Crystal	Symmetry	Case	Method	CQ(¹¹⁵In) [MHz]	η	Atomic spin population (Voronoi partitioning) [electrons]	s-orbital spin population in the atom's PAW sphere [electrons]	p-projected spin magnetization within the atom's PAW sphere [electrons]	Integrated d spin density inside the atomic PAW sphere [electrons]
bixbyite indium oxide	Ia-3	Ir_{In}, charge +2, spin 1, on the In site with 6 O at a mean 2.18 Å, about Ci symmetry, nucleus: In with 6 O at 2.10 to 2.41 Å, 3.39 Å from the atom with the most spin, mean of 2 alike	HSE06 hybrid DFT	226	0.68	0.009	0.003	0.005	0.003